Simulation summary

rhombohedral bismuth(III) selenide in R-3m, no. 166, niobium atom occupying a bismuth lattice site (Nb(Bi)) | HSE06 | nearest-neighbor Nb-Se distance (charge state +2): 2.51 Å | Δr(Nb) from the lattice site, q = +2: 0.11 Å | nearest-neighbor Nb-Se distance (charge state +1): 2.57 Å | Δr(Nb) from the lattice site, q = +1: 0.17 Å